DFT results

compound & case & theory & remark & result \\
\hline
gaseous Ge(vinyl)4⁺ & doublet, rearranged, cation of: tetravinylgermane & ωB97X-D3(BJ) & - & minimum Ge-C distance 1.893 Å \\
gaseous GeCp(OH)⁻ & doublet, rearranged, anion of: (cyclopentadienyl)(hydroxo)germanium & ωB97X-D3(BJ) & - & minimum Ge-C distance 2.288 Å; germanium–oxygen distance 1.838 Å \\
gaseous GeMe(CF3)⁺ & doublet, cation of: methyl(trifluoromethyl)germanium & ωB97X-D3(BJ) & - & shortest Ge–C bond length (central atom to ligand) 1.926 Å; longest Ge–C distance from the central atom to a ligand 2.075 Å; θ(C–Ge–C) 114 ° \\
gaseous GeMe3(NC4H8) & name: trimethyl(pyrrolidino)germane & ωB97X-D3(BJ) & - & shortest Ge–C bond length (central atom to ligand) 1.947 Å; longest Ge–C distance from the central atom to a ligand 1.957 Å; germanium–nitrogen distance 1.849 Å; minimum C-Ge-C angle 110 °; largest ∠C–Ge–C 112 °; smallest C–Ge–N bond angle 107 ° \\
gaseous GeMe3(acac)⁺ & doublet, in loosely held pieces, cation of: (acetylacetonato)trimethylgermane & ωB97X-D3(BJ) & - & minimum Ge-C distance 1.914 Å; minimum Ge-O distance 1.839 Å \\
gaseous GeMe3Br⁻ & doublet, in loosely held pieces, anion of: bromotrimethylgermane & ωB97X-D3(BJ) & the ion is at best metastable & minimum Ge-C distance 1.959 Å; germanium–bromine distance 4.007 Å \\